Calculated properties

Compound, Symmetry, Method, net magnetization [μB per atom]
monoclinic SnTi₃O₈, P2, HSE06, 0.00